First-principles data

r²SCAN+D4 predicts that ordered Bi2Te2.5S0.5 (space group Cm, No. 8) has a mass density of 7.35 g/cm3 and an energy above the convex hull of competing phases of 28 meV atom⁻¹.
Measurements on MgSiO3 (Pbca) find a band gap of 8.8 eV (enstatite, 300 K, normal-incidence specular reflectance). HSE06 hybrid DFT gives MgSiO3 (space group Pbca, No. 61) a calculated minimum direct band gap of 6.77 eV.
r²SCAN+rVV10 gives CuMg2InSe4 (space group I-42m) a cell volume per atom of 25 A^3/atom.
Meep, on PBEsol gives Ta6Fe16Si7 (space group Fm-3m, No. 225) (gap: HSE06, wavelength: 365, period: 100, width: 30, height: 150) an extinction ratio of the wire grid at 365 nm of 32.0 dB and a 365 nm transmittance as a wire-grid polarizer of 68 %.
r2SCAN meta-GGA predicts that La2Mg2Al15(01-11) surface (space group R-3m, No. 166) has an E_surf of 0.9 J m-2.
Boltzmann equation in the hybrid HSE06 predicts that YScSe3 (space group Cmcm, No. 63) has a coherence fraction κC/κL at 300 K (HSE06, BTE) of 10.00 %, a ratio of largest to smallest principal lattice thermal conductivity at 300 K from the phonon Boltzmann equation at the HSE06 level of 1.86, a HSE06 Boltzmann-transport lattice thermal conductivity κl along the poorest-conducting direction at 300 K of 1.63 W m-1 K-1, a mean relative phonon linewidth at 300 K (BTE, HSE06) of 2.40 % and a directionally averaged HSE06 κL at 300 K of 2.1 W m-1 K-1.
r²SCAN+rVV10 gives TlPb2Se3 (space group Immm, No. 71) an ωp,a of 2.54 eV, an intraband plasma frequency for b-axis polarisation of 3.66 eV, a plasma frequency along the c axis of 2.65 eV and a plasma frequency maximized over polarization directions of 3.66 eV.
HSE06 hybrid DFT predicts that Sc3BO6 (space group Cmc2_1, No. 36) has a net magnetization of 0.0 Bohr magnetons per atom.